compound	space group	case	method	remark	net spin moment [μ_B/atom]
GdSnC	P4/nmm	on the lattice of GdSnO	r2SCAN	-	2.27
La2CrCoO6	R-3	-	r2SCAN	doubtful: the run may have ended in a false, metastable or unconverged electronic or spin state	0.67
YCoF6	R-3, #148	-	HSE06	-	0.50
Sc2VPd3	P2/m, #10	-	PBEsol	-	0.48
Pb3FeNb2O9	P-3m1	on the lattice of Ba3FeNb2O9	PBEsol	-	0.27
FeNi5	P-6m2, #187	-	AM05+SOC	-	0.95
Fe6ZnGe	P4/mmm	-1.6% biaxial strain in the (001) plane	r2SCAN	-	1.84
BaVNiSb2	I-4m2, #119	-	PBEsol	-	0.22